First-principles data

amorphous InGaZnO4 of low density (5.24 g/cm³), O atom (bonded to 2 In and 1 Zn at 1.90 to 2.08 Å), defect-free, quenched sample 8 by HSE06 on r2SCAN geometries (remark: such values missed their lab check; a learned potential made the glass) -> NQCC C_Q for ¹⁷O 5.04 MHz